PBEsol ΔSCF on r2SCAN+rVV10 geometries gives a surface Zr atom (bonded to 5 O, and to F of the adsorbate; 1.4 Å below the adsorbate-free surface's top heavy atom) beside reacted XeF2 (split into Xe (on Zr) and 2 × F (on Zr)) on bare monoclinic ZrO2(-111) (coverage 0.75 per nm²) (remark: its lab check passed, but had no case like this; other products may be lower; less sure for a transition metal in a compound) a Zr 3d5/2 CLS relative to the substrate component of 0.09 eV.
r2SCAN ΔSCF on r2SCAN+rVV10 geometries predicts that a Zr atom (in C12H33N4Zr; bonded to 4 N, and to O of the surface) of reacted Zr(NEtMe)4 (turned into C12H33N4Zr (with H from the slab, on O)) on α-quartz SiO2(0001) with 9.7 geminal silanols per nm² (coverage 0.70 per nm²) (remark: not checked against measurements; other products may be lower; less sure for a transition metal in a compound) has a core-level Zr 3d5/2 binding-energy shift (relative to Zr bonded to 4 N in gaseous Zr(NEtMe)4) of 0.56 eV, an initial-state part of the Zr 3d5/2 shift (relative to Zr bonded to 4 N in gaseous Zr(NEtMe)4) of 1.15 eV and a final-state (screening) part of the Zr 3d5/2 shift (relative to Zr bonded to 4 N in gaseous Zr(NEtMe)4) of -0.59 eV.